Formula	Space group	Functional	Static dielectric constant ε0
IrAsS3	Pnma, no. 62	HSE06+D3	23